With DFT-PBEsol, we obtain for a (10-10)-oriented surface of Ta-Mo compound TaMo5 (space group P-3m1) (3.9 Å thick) a γ_surf of 3.3 J/m².